Relaxed structures from a DFT study of Ag at the coincidence interface of Ru(0001) with O-terminated α-quartz SiO2(0001)

They can include metastable forms and reference structures, such as a clean host or a free molecule. Learned potentials proposed many of the starting structures, and made any amorphous part.

A periodic cell (AgO48Ru90Si20), relaxed in r2SCAN with the first 25 atoms held:
159
Lattice="9.4652 2.342 0 -6.7608 7.0261 0 0.3336 -0.0335 25.4261" pbc="T T T"
Si 2.09 1.326 21.896
Si 6.592 3.058 21.914
Si 3.557 6.033 21.892
Si -1.089 5.077 21.99
O 6.552 4.449 22.728
O 3.452 4.636 22.679
O 1.813 2.608 22.83
O -4.709 7.048 22.891
O 6.249 1.89 23.028
O -1.665 6.231 23.013
O 3.222 7.204 22.991
O -0.812 3.856 23.058
Ru -3.401 7.061 24.588
Ru -0.599 7.055 24.646
Ru 7.449 2.318 24.739
Ru -0.624 2.4 24.715
Ru 2.076 2.408 24.726
Ru 4.856 2.367 24.683
Ru -1.95 4.682 24.677
Ru 0.694 4.678 24.705
Ru 3.458 4.68 24.659
Ru 6.185 4.686 24.655
Ru 2.101 7.044 24.679
Ru -5.979 7.071 24.673
Ru 4.692 7.06 24.674
Ru 1.762 0.835 1.286
Ru -2.32 3.178 1.303
Ru 0.4 3.174 1.322
Ru 3.113 3.179 1.303
Ru 5.806 3.201 1.317
Ru 8.522 3.176 1.298
Ru -3.662 5.538 1.266
Ru -0.963 5.542 1.286
Ru 1.751 5.517 1.28
Ru 4.46 5.525 1.281
Ru -2.303 7.859 1.279
Ru 0.397 7.863 1.329
Ru 3.085 7.87 1.31
Ru -0.955 2.401 3.443
Ru 1.76 2.402 3.448
Ru 4.448 2.401 3.428
Ru 7.166 2.412 3.448
Ru 3.102 4.746 3.436
Ru -2.319 4.75 3.42
Ru 0.405 4.751 3.423
Ru 5.796 4.753 3.433
Ru -6.361 7.096 3.435
Ru -3.654 7.09 3.427
Ru -0.959 7.09 3.437
Ru 1.749 7.079 3.436
Ru 4.458 7.085 3.426
Ru 1.756 0.841 5.579
Ru -2.311 3.186 5.566
Ru 0.4 3.185 5.574
Ru 3.104 3.186 5.575
Ru 5.803 3.183 5.582
Ru 8.515 3.182 5.586
Ru -3.662 5.531 5.57
Ru -0.957 5.53 5.569
Ru 1.749 5.522 5.59
Ru 4.453 5.531 5.572
Ru -2.309 7.869 5.588
Ru 0.394 7.865 5.57
Ru 3.101 7.864 5.582
Ru 0.411 0.067 7.704
Ru -0.954 2.405 7.699
Ru 1.752 2.4 7.721
Ru 4.457 2.4 7.715
Ru 7.157 2.404 7.712
Ru -2.299 4.749 7.706
Ru 0.39 4.745 7.702
Ru 3.11 4.744 7.718
Ru 5.801 4.734 7.711
Ru -3.651 7.092 7.724
Ru -0.97 7.094 7.722
Ru 1.741 7.089 7.71
Ru 4.459 7.076 7.713
Ru 1.799 0.849 9.849
Ru -2.315 3.176 9.806
Ru 0.403 3.162 9.812
Ru 3.102 3.191 9.834
Ru 8.517 3.194 9.821
Ru 1.768 5.513 9.837
Ru 3.102 7.838 9.797
Ru 0.374 7.859 9.844
Ru 5.81 3.157 9.875
Ru -3.658 5.539 9.852
Ru 4.451 5.499 9.859
Ru -0.968 5.555 9.851
Ru -2.323 7.862 9.911
Ru 0.419 4.733 11.817
Ru -6.412 7.008 11.804
Ru 1.715 7.107 11.839
Ru 4.423 7.117 11.847
Ru -0.966 2.404 11.867
Ru 7.251 2.429 11.889
Ru 4.468 2.529 11.944
Ru -2.307 4.656 11.853
Ru 5.856 4.783 11.89
Ru 3.038 4.769 11.972
Ru -0.856 7.019 12.016
Ru -3.672 6.909 12.063
Ag 1.743 2.302 12.311
O -2.207 7.989 13.375
O 8.879 2.154 13.587
O -3.038 3.642 13.556
O 1.529 4.576 13.591
O -4.567 5.737 13.705
O 0.455 6.943 13.654
O -0.813 2.388 13.841
O 3.899 3.333 13.777
Si -0.337 1.058 14.613
Si 4.492 2.104 14.638
Si -3.731 4.663 14.615
Si 1.042 5.758 14.611
O 1.214 1.291 15.053
O 5.956 2.516 15.148
O 2.26 6.403 15.439
O -2.586 5.414 15.473
O 4.834 6.141 15.635
O 0 5.12 15.653
O 3.635 1.546 15.876
O 8.38 2.994 15.99
Si 2.107 1.339 16.397
Si 6.899 2.581 16.46
Si -1.377 5.008 16.472
Si 3.455 6.055 16.459
O -1.559 3.511 17.044
O 3.258 4.574 17.061
O 0.079 8.15 17.133
O -4.789 6.995 17.221
O 1.683 2.548 17.385
O 6.45 3.701 17.537
O -1.369 6.029 17.719
O 3.457 7.079 17.695
Si -2.241 2.617 18.208
Si 2.376 3.784 18.165
Si -0.722 7.381 18.305
Si -5.484 6.097 18.372
O 1.245 4.726 18.842
O 4.837 1.243 18.889
O 6.104 5.819 18.979
O 2.671 9.125 19.019
O -1.112 2.129 19.259
O 3.313 3.29 19.369
O -4.353 5.82 19.502
O 0.343 7.085 19.477
Si 4.305 2.228 20.047
Si 1.154 5.817 20.043
Si -0.421 0.916 20.076
Si -3.568 4.562 20.153
O 2.622 6.2 20.574
O 0.963 1.376 20.744
O 5.526 3.035 20.708
O -2.119 4.938 20.764
O 3.538 1.37 21.175
O 8.043 2.752 21.243
O 0.362 5.312 21.351
O 5.05 6.311 21.369

A periodic cell (AgO48Ru90Si20), relaxed in r2SCAN with the first 25 atoms held:
159
Lattice="9.4652 2.342 0 -6.7608 7.0261 0 0.3336 -0.0335 25.4261" pbc="T T T"
Si 2.09 1.326 21.896
Si 6.592 3.058 21.914
Si 3.557 6.033 21.892
Si -1.089 5.077 21.99
O 6.552 4.449 22.728
O 3.452 4.636 22.679
O 1.813 2.608 22.83
O -4.709 7.048 22.891
O 6.249 1.89 23.028
O -1.665 6.231 23.013
O 3.222 7.204 22.991
O -0.812 3.856 23.058
Ru -3.401 7.061 24.588
Ru -0.599 7.055 24.646
Ru 7.449 2.318 24.739
Ru -0.624 2.4 24.715
Ru 2.076 2.408 24.726
Ru 4.856 2.367 24.683
Ru -1.95 4.682 24.677
Ru 0.694 4.678 24.705
Ru 3.458 4.68 24.659
Ru 6.185 4.686 24.655
Ru 2.101 7.044 24.679
Ru -5.979 7.071 24.673
Ru 4.692 7.06 24.674
Ru 1.758 0.832 1.29
Ru -2.324 3.177 1.303
Ru 0.396 3.176 1.325
Ru 3.11 3.179 1.306
Ru 5.801 3.2 1.312
Ru 8.515 3.175 1.295
Ru -3.666 5.538 1.264
Ru -0.968 5.54 1.286
Ru 1.747 5.518 1.28
Ru 4.456 5.526 1.279
Ru -2.306 7.858 1.278
Ru 0.394 7.863 1.325
Ru 3.08 7.871 1.312
Ru -0.969 2.4 3.442
Ru 1.751 2.401 3.432
Ru 4.442 2.401 3.429
Ru -2.33 4.746 3.421
Ru 3.094 4.747 3.437
Ru 0.392 4.752 3.426
Ru 5.787 4.752 3.429
Ru -6.371 7.094 3.434
Ru -3.662 7.089 3.433
Ru -0.967 7.091 3.427
Ru 1.739 7.081 3.431
Ru 4.448 7.086 3.427
Ru 7.152 2.41 3.46
Ru 1.743 0.838 5.576
Ru -2.327 3.182 5.585
Ru 0.384 3.185 5.568
Ru 3.09 3.184 5.571
Ru 5.787 3.182 5.584
Ru 8.497 3.181 5.569
Ru -3.678 5.53 5.57
Ru -0.974 5.525 5.568
Ru 1.735 5.523 5.571
Ru 4.438 5.533 5.572
Ru -2.321 7.868 5.586
Ru 0.379 7.865 5.57
Ru 3.087 7.868 5.595
Ru 0.385 0.068 7.705
Ru -0.978 2.399 7.698
Ru 1.731 2.394 7.707
Ru 4.436 2.395 7.726
Ru 7.135 2.403 7.724
Ru -2.324 4.741 7.71
Ru 0.362 4.744 7.704
Ru 3.087 4.747 7.715
Ru 5.778 4.735 7.704
Ru -3.669 7.094 7.732
Ru -0.985 7.092 7.7
Ru 1.723 7.094 7.701
Ru 4.436 7.085 7.717
Ru -2.338 3.156 9.832
Ru 0.359 3.166 9.806
Ru 3.091 3.2 9.846
Ru 8.472 3.184 9.824
Ru 1.728 5.514 9.806
Ru 4.407 5.522 9.845
Ru -0.996 5.55 9.849
Ru 0.343 7.867 9.818
Ru 3.069 7.866 9.817
Ru 1.765 0.831 9.864
Ru 5.783 3.153 9.86
Ru -3.678 5.54 9.851
Ru -2.331 7.862 9.915
Ru 1.703 2.418 11.844
Ru 0.381 4.699 11.798
Ru -6.399 7.047 11.837
Ru 1.68 7.068 11.829
Ru -0.933 2.435 11.888
Ru -2.322 4.651 11.863
Ru 2.976 4.757 11.902
Ru 5.732 4.836 11.898
Ru 4.423 7.13 11.853
Ru 4.358 2.538 11.964
Ru -0.887 7.01 12.019
Ru -3.772 6.989 12.053
Ag 7.095 2.46 12.29
O -2.263 7.958 13.375
O -3.042 3.605 13.555
O 1.516 4.527 13.554
O 0.486 6.93 13.648
O -4.506 5.735 13.702
O 2.476 9.15 13.689
O -0.793 2.333 13.848
O 3.916 3.309 13.839
Si -3.685 4.66 14.617
Si 1.084 5.727 14.586
Si -0.199 1.074 14.66
Si 4.522 2.068 14.656
O 1.307 1.435 15.126
O 6.036 2.435 15.094
O -2.509 5.406 15.434
O 2.337 6.35 15.374
O 0.065 5.124 15.672
O 4.899 6.168 15.675
O 3.732 1.534 15.951
O 8.449 2.98 15.993
Si 6.955 2.578 16.429
Si 2.193 1.369 16.464
Si -1.325 5.022 16.47
Si 3.495 6.057 16.452
O -1.512 3.533 17.057
O 3.301 4.589 17.088
O -4.763 6.999 17.23
O 0.118 8.176 17.161
O 1.765 2.547 17.48
O 6.469 3.73 17.458
O -1.355 6.063 17.7
O 3.438 7.104 17.667
Si -2.228 2.62 18.185
Si 2.417 3.829 18.209
Si -0.725 7.415 18.306
Si -5.478 6.099 18.368
O 1.26 4.773 18.838
O 4.82 1.279 18.868
O 6.112 5.81 18.963
O 2.681 9.122 19.026
O -1.121 2.11 19.248
O 3.337 3.364 19.437
O -4.351 5.803 19.497
O 0.308 7.108 19.506
Si -0.42 0.913 20.079
Si 4.305 2.245 20.054
Si -3.565 4.546 20.145
Si 1.146 5.847 20.051
O 2.612 6.231 20.585
O 0.964 1.381 20.743
O 5.545 3.027 20.702
O -2.119 4.927 20.765
O 3.538 1.372 21.17
O 8.05 2.755 21.253
O 0.362 5.312 21.353
O 5.049 6.291 21.357

A periodic cell (AgO48Ru90Si20), relaxed in r2SCAN with the first 25 atoms held:
159
Lattice="9.4652 2.342 0 -6.7608 7.0261 0 0.3336 -0.0335 25.4261" pbc="T T T"
Si 2.09 1.326 21.896
Si 6.592 3.058 21.914
Si 3.557 6.033 21.892
Si -1.089 5.077 21.99
O 6.552 4.449 22.728
O 3.452 4.636 22.679
O 1.813 2.608 22.83
O -4.709 7.048 22.891
O 6.249 1.89 23.028
O -1.665 6.231 23.013
O 3.222 7.204 22.991
O -0.812 3.856 23.058
Ru -3.401 7.061 24.588
Ru -0.599 7.055 24.646
Ru 7.449 2.318 24.739
Ru -0.624 2.4 24.715
Ru 2.076 2.408 24.726
Ru 4.856 2.367 24.683
Ru -1.95 4.682 24.677
Ru 0.694 4.678 24.705
Ru 3.458 4.68 24.659
Ru 6.185 4.686 24.655
Ru 2.101 7.044 24.679
Ru -5.979 7.071 24.673
Ru 4.692 7.06 24.674
Ru 1.76 0.833 1.284
Ru -2.322 3.178 1.302
Ru 0.399 3.177 1.323
Ru 3.113 3.179 1.306
Ru 5.803 3.202 1.318
Ru 8.519 3.177 1.297
Ru -3.664 5.54 1.261
Ru -0.965 5.542 1.287
Ru 1.75 5.519 1.279
Ru 4.458 5.525 1.28
Ru -2.305 7.857 1.274
Ru 0.397 7.863 1.327
Ru 3.084 7.872 1.311
Ru -0.961 2.405 3.445
Ru 1.757 2.403 3.428
Ru 4.445 2.401 3.429
Ru 7.161 2.412 3.444
Ru 3.099 4.746 3.438
Ru -2.323 4.752 3.414
Ru 0.399 4.755 3.428
Ru 5.791 4.757 3.432
Ru -6.363 7.097 3.433
Ru -3.657 7.09 3.442
Ru -0.962 7.092 3.429
Ru 1.745 7.082 3.434
Ru 4.454 7.088 3.422
Ru 1.75 0.844 5.576
Ru -2.316 3.19 5.563
Ru 0.392 3.19 5.569
Ru 3.098 3.188 5.585
Ru 5.797 3.19 5.579
Ru 8.506 3.186 5.566
Ru -3.668 5.531 5.568
Ru -0.965 5.532 5.582
Ru 1.744 5.528 5.574
Ru 4.446 5.531 5.569
Ru -2.314 7.871 5.573
Ru 0.389 7.868 5.567
Ru 3.098 7.871 5.59
Ru 0.398 0.072 7.697
Ru -0.968 2.413 7.702
Ru 1.743 2.404 7.696
Ru 4.452 2.404 7.719
Ru 7.146 2.41 7.707
Ru 3.104 4.747 7.723
Ru 5.793 4.742 7.714
Ru -2.312 4.754 7.704
Ru 0.377 4.757 7.707
Ru -3.664 7.09 7.729
Ru -0.974 7.101 7.715
Ru 1.739 7.101 7.712
Ru 4.447 7.085 7.701
Ru 1.778 0.85 9.835
Ru -2.324 3.18 9.821
Ru 0.372 3.185 9.806
Ru 8.494 3.205 9.806
Ru -3.667 5.532 9.843
Ru 1.76 5.53 9.817
Ru 0.37 7.865 9.845
Ru 3.114 7.863 9.814
Ru 3.112 3.189 9.864
Ru 5.79 3.168 9.881
Ru 4.438 5.517 9.853
Ru -0.986 5.571 9.865
Ru -2.321 7.863 9.868
Ru 0.316 0.049 11.802
Ru 0.417 4.723 11.798
Ru 1.704 7.1 11.834
Ru -0.932 2.427 11.864
Ru 7.259 2.428 11.888
Ru 1.694 2.465 11.853
Ru -2.304 4.64 11.883
Ru 3.039 4.748 11.925
Ru 5.815 4.807 11.9
Ru 4.4 7.106 11.895
Ru 4.462 2.537 11.97
Ru -0.819 7.077 12.026
Ag -3.718 7.074 12.28
O -1.994 8.095 13.485
O 8.843 2.204 13.582
O -3.016 3.536 13.575
O 1.521 4.484 13.554
O 0.563 6.909 13.644
O -0.687 2.433 13.827
O 3.948 3.388 13.778
O -4.808 5.402 13.825
Si -0.276 1.086 14.611
Si 1.093 5.684 14.59
Si 4.573 2.206 14.687
Si -3.769 4.489 14.665
O 1.293 1.229 15.025
O 5.997 2.702 15.226
O -2.623 5.349 15.433
O 2.347 6.245 15.423
O -0.011 5.122 15.608
O 4.938 5.938 15.777
O 3.686 1.62 15.899
O 8.447 3.056 16.005
Si 2.157 1.342 16.386
Si -1.387 5.02 16.432
Si 6.973 2.644 16.503
Si 3.505 5.979 16.511
O -1.529 3.542 17.065
O 0.113 8.182 17.11
O 3.285 4.546 17.196
O -4.718 7.01 17.236
O 1.661 2.545 17.357
O 6.544 3.702 17.639
O -1.376 6.083 17.643
O 3.46 7.116 17.647
Si -2.196 2.668 18.25
Si 2.339 3.736 18.215
Si -0.701 7.404 18.268
Si -5.477 6.121 18.352
O 4.869 1.254 18.893
O 1.204 4.682 18.876
O 6.115 5.854 18.984
O 2.672 9.177 18.971
O -1.067 2.213 19.317
O 3.237 3.206 19.43
O 0.361 7.071 19.435
O -4.387 5.828 19.52
Si 1.15 5.81 20.042
Si -0.416 0.937 20.069
Si 4.304 2.197 20.069
Si -3.577 4.585 20.163
O 2.625 6.186 20.566
O 0.972 1.361 20.746
O 5.503 3.04 20.727
O -2.123 4.961 20.766
O 3.554 1.325 21.201
O 8.032 2.752 21.216
O 0.36 5.342 21.366
O 5.053 6.316 21.379

A periodic cell (AgO48Ru90Si20), relaxed in r2SCAN with the first 25 atoms held:
159
Lattice="9.4652 2.342 0 -6.7608 7.0261 0 0.3336 -0.0335 25.4261" pbc="T T T"
Si 2.09 1.326 21.896
Si 6.592 3.058 21.914
Si 3.557 6.033 21.892
Si -1.089 5.077 21.99
O 6.552 4.449 22.728
O 3.452 4.636 22.679
O 1.813 2.608 22.83
O -4.709 7.048 22.891
O 6.249 1.89 23.028
O -1.665 6.231 23.013
O 3.222 7.204 22.991
O -0.812 3.856 23.058
Ru -3.401 7.061 24.588
Ru -0.599 7.055 24.646
Ru 7.449 2.318 24.739
Ru -0.624 2.4 24.715
Ru 2.076 2.408 24.726
Ru 4.856 2.367 24.683
Ru -1.95 4.682 24.677
Ru 0.694 4.678 24.705
Ru 3.458 4.68 24.659
Ru 6.185 4.686 24.655
Ru 2.101 7.044 24.679
Ru -5.979 7.071 24.673
Ru 4.692 7.06 24.674
Ru 1.768 0.841 1.288
Ru -2.313 3.187 1.298
Ru 0.407 3.186 1.326
Ru 3.122 3.189 1.304
Ru 5.813 3.21 1.316
Ru 8.529 3.183 1.296
Ru -3.655 5.546 1.261
Ru -0.956 5.55 1.281
Ru 1.757 5.527 1.278
Ru 4.468 5.535 1.28
Ru -2.294 7.867 1.279
Ru 0.406 7.872 1.329
Ru 3.093 7.88 1.31
Ru 0.416 0.092 3.438
Ru -0.942 2.425 3.441
Ru 1.776 2.424 3.43
Ru 4.468 2.422 3.431
Ru 7.182 2.433 3.443
Ru -2.3 4.773 3.432
Ru 0.421 4.772 3.421
Ru 3.121 4.77 3.437
Ru 5.813 4.778 3.431
Ru -3.635 7.108 3.417
Ru -0.943 7.11 3.433
Ru 1.766 7.099 3.432
Ru 4.477 7.107 3.423
Ru 1.782 0.878 5.569
Ru -2.279 3.223 5.565
Ru 0.425 3.223 5.588
Ru 3.131 3.222 5.566
Ru 5.832 3.22 5.583
Ru 8.543 3.219 5.562
Ru -3.629 5.564 5.572
Ru -0.93 5.561 5.568
Ru 1.778 5.558 5.574
Ru 4.484 5.567 5.581
Ru -2.277 7.899 5.587
Ru 0.422 7.902 5.564
Ru 3.132 7.902 5.572
Ru 0.447 0.117 7.711
Ru 1.785 2.448 7.701
Ru -0.922 2.459 7.709
Ru 4.501 2.453 7.709
Ru 7.192 2.453 7.698
Ru -2.269 4.792 7.735
Ru 0.422 4.795 7.708
Ru 3.151 4.804 7.716
Ru 5.844 4.799 7.702
Ru -3.618 7.128 7.697
Ru -0.918 7.13 7.717
Ru 1.785 7.141 7.699
Ru 4.496 7.132 7.703
Ru 1.822 0.891 9.841
Ru -2.265 3.239 9.85
Ru 0.435 3.213 9.838
Ru 3.152 3.249 9.813
Ru 5.866 3.232 9.831
Ru 8.553 3.246 9.811
Ru -3.607 5.58 9.85
Ru 1.803 5.589 9.806
Ru -2.244 7.909 9.85
Ru 0.423 7.919 9.825
Ru 3.153 7.923 9.813
Ru -0.947 5.598 9.864
Ru 4.514 5.585 9.87
Ru 0.402 0.109 11.82
Ru 4.471 2.52 11.836
Ru 0.531 4.756 11.819
Ru 1.743 7.148 11.825
Ru -0.868 2.43 11.902
Ru 1.864 2.442 11.87
Ru 7.277 2.464 11.871
Ru 3.062 4.817 11.872
Ru 5.83 4.778 11.925
Ru -3.544 7.177 11.905
Ru 4.454 7.161 11.906
Ru -0.879 7.229 12.145
Ag -2.211 4.787 12.307
O 8.746 2.184 13.503
O 3.514 2.561 13.642
O 1.702 4.601 13.583
O 0.565 6.927 13.632
O -2.248 7.221 13.722
O 5.855 4.959 13.849
O -0.873 2.424 13.867
O 4.511 7.254 13.851
Si -0.518 1.034 14.608
Si 1.05 5.702 14.61
Si 4.272 1.541 14.659
Si 5.44 6.256 14.73
O 1.012 1.125 15.109
O 5.613 2.263 15.21
O -2.727 4.759 15.234
O -0.139 5.008 15.444
O 2.139 6.311 15.627
O 8.079 2.91 15.874
O 3.422 1.145 15.971
O 4.675 5.702 16.032
Si -1.497 4.773 16.282
Si 1.889 0.967 16.445
Si 6.642 2.467 16.441
Si 3.218 5.766 16.699
O -1.491 3.364 17.078
O -5.098 6.546 17.099
O 2.752 4.3 17.151
O -0.036 8.087 17.214
O -1.617 5.971 17.378
O 6.31 3.636 17.513
O 1.508 2.071 17.571
O 3.313 6.711 17.991
Si 7.193 4.819 18.192
Si -0.653 6.983 18.205
Si 2.373 3.234 18.289
Si 3.857 8.153 18.443
O 0.598 6.185 18.822
O 3.731 2.601 18.858
O 6.137 5.719 19.009
O 2.618 8.913 19.141
O -1.153 1.929 19.22
O -1.45 7.654 19.432
O 1.562 3.914 19.512
O -4.348 5.719 19.465
Si -0.421 0.796 20.101
Si 4.524 1.89 20.052
Si -3.547 4.488 20.15
Si 1.276 5.412 20.05
O 2.624 6.119 20.577
O 0.969 1.295 20.736
O 5.541 2.971 20.692
O -2.103 4.873 20.764
O 3.542 1.353 21.203
O 8.061 2.717 21.315
O 0.33 5.436 21.354
O 5.057 6.299 21.386

A periodic cell (O48Ru91Si20), relaxed in r2SCAN with the first 25 atoms held:
159
Lattice="9.4652 2.342 0 -6.7608 7.0261 0 0.3336 -0.0335 25.4261" pbc="T T T"
Si 2.09 1.326 21.896
Si 6.592 3.058 21.914
Si 3.557 6.033 21.892
Si -1.089 5.077 21.99
O 6.552 4.449 22.728
O 3.452 4.636 22.679
O 1.813 2.608 22.83
O -4.709 7.048 22.891
O 6.249 1.89 23.028
O -1.665 6.231 23.013
O 3.222 7.204 22.991
O -0.812 3.856 23.058
Ru -3.401 7.061 24.588
Ru -0.599 7.055 24.646
Ru 7.449 2.318 24.739
Ru -0.624 2.4 24.715
Ru 2.076 2.408 24.726
Ru 4.856 2.367 24.683
Ru -1.95 4.682 24.677
Ru 0.694 4.678 24.705
Ru 3.458 4.68 24.659
Ru 6.185 4.686 24.655
Ru 2.101 7.044 24.679
Ru -5.979 7.071 24.673
Ru 4.692 7.06 24.674
Ru 1.769 0.841 1.29
Ru -2.312 3.188 1.302
Ru 0.408 3.185 1.325
Ru 3.122 3.189 1.304
Ru 5.814 3.212 1.317
Ru 8.529 3.185 1.296
Ru -3.655 5.547 1.265
Ru 1.757 5.528 1.278
Ru 4.468 5.534 1.28
Ru -0.955 5.55 1.285
Ru -2.293 7.868 1.278
Ru 0.406 7.872 1.327
Ru 3.094 7.881 1.31
Ru 0.416 0.092 3.44
Ru -0.941 2.424 3.446
Ru 1.776 2.425 3.431
Ru 4.468 2.424 3.429
Ru 7.183 2.434 3.444
Ru -2.301 4.773 3.418
Ru 0.421 4.774 3.426
Ru 3.12 4.77 3.437
Ru 5.813 4.778 3.435
Ru -3.635 7.11 3.422
Ru -0.94 7.112 3.439
Ru 1.765 7.101 3.433
Ru 4.476 7.11 3.429
Ru 1.783 0.878 5.573
Ru -2.28 3.225 5.566
Ru 0.427 3.222 5.573
Ru 3.131 3.224 5.566
Ru 5.834 3.223 5.586
Ru 8.543 3.221 5.566
Ru -3.63 5.566 5.573
Ru -0.929 5.563 5.569
Ru 1.776 5.561 5.577
Ru 4.481 5.568 5.566
Ru -2.279 7.903 5.569
Ru 0.424 7.905 5.569
Ru 3.132 7.904 5.576
Ru 0.448 0.116 7.714
Ru 1.784 2.449 7.702
Ru -0.92 2.461 7.713
Ru 4.498 2.457 7.703
Ru 7.193 2.458 7.702
Ru -2.267 4.795 7.715
Ru 0.422 4.793 7.71
Ru 3.146 4.804 7.715
Ru 5.842 4.799 7.707
Ru -3.617 7.135 7.708
Ru -0.918 7.138 7.718
Ru 1.781 7.142 7.703
Ru 4.495 7.133 7.712
Ru 0.438 3.215 9.847
Ru 3.149 3.249 9.822
Ru 5.863 3.236 9.843
Ru 8.558 3.255 9.825
Ru 1.79 5.586 9.825
Ru -2.247 7.918 9.844
Ru 0.423 7.923 9.834
Ru 3.153 7.913 9.825
Ru 1.824 0.889 9.855
Ru -2.267 3.233 9.855
Ru -3.621 5.583 9.861
Ru -0.92 5.604 9.881
Ru 4.502 5.58 9.861
Ru 0.406 0.09 11.832
Ru 4.452 2.5 11.841
Ru 0.491 4.754 11.838
Ru 1.731 7.155 11.843
Ru -0.91 2.466 11.91
Ru 1.852 2.459 11.882
Ru 7.285 2.478 11.88
Ru -2.263 4.785 11.88
Ru 3.072 4.81 11.881
Ru 5.857 4.813 11.913
Ru -3.524 7.136 11.9
Ru 4.491 7.164 11.898
Ru -0.897 7.121 12.134
O 8.734 2.185 13.507
O 3.516 2.541 13.647
O 1.698 4.583 13.584
O 0.546 6.903 13.64
O -2.248 7.193 13.708
O 5.854 4.962 13.841
O 4.532 7.264 13.844
O -0.883 2.43 13.875
Si -0.524 1.038 14.611
Si 1.057 5.684 14.618
Si 4.278 1.514 14.653
Si 5.466 6.268 14.719
O 1.008 1.125 15.104
O 5.619 2.236 15.205
O -2.698 4.762 15.219
O -0.109 4.991 15.48
O 2.163 6.305 15.61
O 8.077 2.909 15.877
O 3.424 1.115 15.961
O 4.702 5.724 16.029
Si -1.488 4.766 16.287
Si 1.89 0.962 16.437
Si 6.641 2.457 16.44
Si 3.241 5.767 16.689
O -1.499 3.357 17.082
O 2.784 4.296 17.139
O -5.11 6.547 17.098
O -0.032 8.081 17.219
O -1.616 5.966 17.381
O 6.301 3.629 17.508
O 1.52 2.077 17.556
O 3.315 6.706 17.986
Si 7.186 4.808 18.191
Si -0.651 6.976 18.208
Si 2.39 3.234 18.277
Si 3.856 8.148 18.442
O 0.601 6.177 18.82
O 3.74 2.589 18.85
O 6.135 5.704 19.018
O -1.155 1.914 19.213
O 2.621 8.902 19.151
O -1.443 7.647 19.439
O 1.58 3.913 19.501
O -4.342 5.713 19.457
Si 1.28 5.405 20.047
Si -0.42 0.79 20.102
Si 4.527 1.884 20.051
Si -3.546 4.483 20.15
O 2.624 6.118 20.577
O 0.968 1.295 20.736
O 5.542 2.969 20.692
O -2.103 4.871 20.764
O 3.542 1.352 21.202
O 8.061 2.716 21.318
O 0.332 5.423 21.349
O 5.057 6.303 21.389
